DFT results

At the r2SCAN on r2SCAN+rVV10 geometries level, one H2O molecule in La2Si2O7 glass (at one cell's bottleneck, in a ring of 2 La, 3 Si and 5 O atoms, centred 1.29 Å from the nearest atom of the undisturbed glass, closest contact H to O 1.82 Å) (remark: not checked against measurements; a learned potential made the glass; bonds of the glass change; for the intact gas, which may also react with the glass; a lower path may be missing; counted from a lower form of the glass) shows a barrier to diffusion (highest point of the easiest path through the glass, relative to the lowest site) of 2.14 eV.

At the rev-vdW-DF2 on r2SCAN+rVV10 geometries level, one N2 molecule in WO3 glass (at one supercell's bottleneck, with a closest N–O contact of 3.00 Å and its centre 2.89 Å from the nearest atom of the empty host) (remark: not checked against measurements; a learned potential made the glass; its cells are open ones, with large voids; what the saddle joins is unconfirmed; a lower path may be missing; counted from a lower form of the glass; the top is approximate, as no saddle converged) shows a barrier to diffusion (highest point of the easiest path through the glass, relative to the lowest site) of 0.10 eV.